Computed values

HSE06-D3(BJ)//r2SCAN+rVV10 run on α-cristobalite SiO2(101) surface with 4.9 single silanols/nm², etch step (*O)2(*S)SiF + HF(g) + NH3(g) → (*O)2SiF2 + *SH + NH3(g) (HF breaking the Si-S back bond, with NH3 as the proton's relay; S in place of one of the site's O neighbours), 1.63 nm² cell finished: theoretical initial thin-slab band gap including surface states = 6.44 eV, highest occupied level of the slab relative to the vacuum level before reaction = -7.88 eV, position of the slab's lowest empty level prior to reaction, with the vacuum level set to zero = -1.44 eV, theoretical electronic band gap of the thin slab model at the end of the step, including surface states, with any evolved gas removed = 6.46 eV, vacuum-aligned highest occupied level of the product slab, free of gaseous products = -7.91 eV, vacuum-referenced energy of the slab's lowest unoccupied state after reaction and desorption of any volatile product = -1.45 eV
HSE06-D3(BJ)//r2SCAN+rVV10 run on H-terminated Ge(110) (one H per surface Ge atom), etch step (*Ge)(*GeH)2Ge• + CH2F2(g) → (*Ge)(*GeH)2GeF + CH2F(g) (the dangling bond taking F from CH2F2), 1.36 nm² cell (remark: its k-points omit Γ, so the gap may be too wide) finished: theoretical initial thin-slab band gap including surface states = 1.14 eV, highest occupied level of the slab relative to the vacuum level before reaction = -5.04 eV, position of the slab's lowest empty level prior to reaction, with the vacuum level set to zero = -3.90 eV, theoretical thin-slab energy gap at the reaction saddle point, taking surface states into account = 1.13 eV, theoretical electronic band gap of the thin slab model at the end of the step, including surface states, with any evolved gas removed = 2.48 eV, vacuum-aligned highest occupied level of the product slab, free of gaseous products = -5.35 eV
HSE06-D3(BJ)//r2SCAN+rVV10 run on (0001)-oriented β-Si3N4 capped with F and NH at respective areal densities of 6.0 and 6.0 per nm², etch step (*N)SiF3 + H2O(g) → *NH + SiF3(OH)(g) (H2O breaking the last Si-N back bond; once the site has reacted with 2 HF), 1.50 nm² cell (remark: one edge is a state of the slab's back) finished: theoretical initial thin-slab band gap including surface states = 4.99 eV, highest occupied level of the slab relative to the vacuum level before reaction = -7.04 eV, position of the slab's lowest empty level prior to reaction, with the vacuum level set to zero = -2.06 eV, theoretical thin-slab energy gap at the reaction saddle point, taking surface states into account = 5.02 eV, theoretical electronic band gap of the thin slab model at the end of the step, including surface states, with any evolved gas removed = 5.03 eV, vacuum-aligned highest occupied level of the product slab, free of gaseous products = -6.72 eV
HSE06-D3(BJ)//r2SCAN+rVV10 run on 2×1-reconstructed Si(100) surface with each dimer atom capped by a single hydrogen atom, reaction Si-H* + Si(NMe2)4 → Si-Si(NMe2)3* + HNMe2 (ligand exchange on a hydrogen-ended surface), 1.18 nm² cell (remark: its k-points omit Γ, so the gap may be too wide; the saddle covers only part of the step) finished: theoretical E_LUMO − E_HOMO of the thin slab in the TS configuration (surface states counted) = 2.09 eV
r2SCAN+rVV10 run on H-terminated Si0.5Ge0.5(100)-(2×1) with one H per dimer atom, etch step (*Ge)2(*SiH)Ge(OH) + H2O(g) + H2O(g) → (*Ge)(*SiH)Ge(OH)2 + *GeH + H2O(g) (H2O breaking the Ge-Ge back bond, with a second H2O as the proton's relay), 1.22 nm² cell (remark: its k-points omit Γ, so the gap may be too wide; one random arrangement of the alloy) finished: theoretical initial thin-slab band gap including surface states = 1.64 eV, theoretical thin-slab energy gap at the reaction saddle point, taking surface states into account = 1.56 eV, theoretical electronic band gap of the thin slab model at the end of the step, including surface states, with any evolved gas removed = 1.76 eV
HSE06-D3(BJ)//r2SCAN+rVV10 run on AlN(10-10), otherwise clean, reaction SiH2Cl2(g) + NH2* → NH(SiH2Cl)* + HCl(g) (exchange with a surface group; the two bonds swap partners) at a surface Al atom, a neighbouring N bears H, 1.23 nm² cell (remark: its k-points omit Γ, so the gap may be too wide; the reference surface relaxed to a lower form; the surface rearranged as it relaxed) finished: theoretical band gap of the thin slab before the reaction step (surface states included) = 3.81 eV, highest occupied level of the slab relative to the vacuum level before the reaction = -5.61 eV, slab ε_LUMO referenced to the vacuum level (before reaction) = -1.80 eV, theoretical gap between the highest occupied and lowest unoccupied levels of the reacted thin slab (surface states included, any gaseous product removed) = 4.04 eV, vacuum-aligned highest occupied eigenvalue of the slab in the final state without any gas-phase product = -6.22 eV, E_LUMO − E_vac of the slab after reaction, with any gaseous byproduct removed = -2.19 eV
HSE06-D3(BJ)//r2SCAN+rVV10 run on hydroxylated (0001) surface of α-Al2O3, with terminal and bridging OH at 5.1 and 5.1 nm⁻² respectively, etch step *Al + *OH + HCl(g) + H2O(g) → *Al-Cl + H2O(g) + H2O(g) (HCl turning OH into H2O, with H2O as the proton's relay), 1.37 nm² cell finished: theoretical initial thin-slab band gap including surface states = 6.73 eV, highest occupied level of the slab relative to the vacuum level before reaction = -8.36 eV, position of the slab's lowest empty level prior to reaction, with the vacuum level set to zero = -1.63 eV, theoretical electronic band gap of the thin slab model at the end of the step, including surface states, with any evolved gas removed = 6.73 eV, vacuum-aligned highest occupied level of the product slab, free of gaseous products = -8.56 eV, vacuum-referenced energy of the slab's lowest unoccupied state after reaction and desorption of any volatile product = -1.83 eV